First-principles data

Within MACE-MPA-0 (machine-learned potential), tetragonal AuBr4K2 in P4/mmm, no. 123 is found to have a bulk modulus B of 10 GPa.

Within DFT-PBEsol, orthorhombic Al4As3Sb in Amm2, no. 38 is found to have a vL (polycrystal) of 5.439 km s⁻¹, an isotropic aggregate VS of 3.059 km s⁻¹ and a Debye characteristic temperature from elastic data of 349.6 K.

Within DFT-HSE06, Ag2ZnO4 in I41/a is found to have a theoretical energy gap of 2.18 eV.

orthorhombic Li2Zn in Cmcm, no. 63 was studied in DFT-PBEsol, where its mass per unit volume equals 2.905 g/cc, its average nearest-neighbor distance equals 2.644 Å, its unit cell dimension a equals 4.500 Å, its unit-cell parameter b equals 9.197 Å, its c-axis lattice parameter equals 4.378 Å and its average distance from the Zn site to its 14 nearest neighbors equals 2.867 Å.

LaMn2Ge2N in Cmmm (+1% biaxial strain in the (001) plane) was studied in DFT-PBEsol, where its maximum first-shell bond length around lanthanum equals 3.403 Å and its out-of-plane strain normal to (001) equals -0.654 %.

Within DFT-r2SCAN, rhombohedral In2O6Zn3 in R3m, no. 160 (biaxially strained by -1.5% in the (0001) plane) is found to have a lowest zone-center optical phonon frequency (negative if imaginary) of 52.34 cm^-1.

Within DFT-r2SCAN, hexagonal KO2Sc in P63/mmc, no. 194 is found to have a lowest zone-center optical phonon frequency (negative if imaginary) of 76.83 cm^-1, an ε∞ (isotropic average) of 3.611, a directionally averaged long-wavelength refractive index of 1.900 and a ne − no of -0.163.

Within DFT-HSE06, hexagonal CRuTiW in P-6m2, no. 187 is found to have an electronic density of states near the Fermi level (within about 0.2 eV) of 0.384 states/eV per atom.

Cs4CuAg3Po4 in I-42m was studied in PET-MAD-S 1.6 (machine-learned potential), where its G_Hill equals 8.72 GPa, its VRH Young's modulus equals 22.79 GPa, its highest Γ-point phonon frequency of the simulation cell equals 100.7 cm^-1, its Hill-averaged Poisson ratio equals 0.307, its vL (polycrystal) equals 2.185 km s⁻¹ and its isotropic aggregate VS equals 1.154 km s⁻¹.

Within GFN1-xTB (tight binding), rhombohedral As2In5P3 in R3m, no. 160 is found to have a G_Hill of 18.23 GPa, a VRH Young's modulus of 49.74 GPa, an elastic tensor component C11 of 89.79 GPa, an elastic tensor component C12 of 49.54 GPa, an elastic tensor component C13 of 43.37 GPa and an elastic tensor component C33 of 97.36 GPa.

Within DFT (LDA), AgHgPSe4 in Pc is found to have a volume per atom of 23.4 Å³ per atom.

Within DFT-HSE06, tetragonal CrNi8Re in P4/m, no. 83 is found to have an electronic density of states near the Fermi level (within about 0.2 eV) of 0.564 states/eV per atom.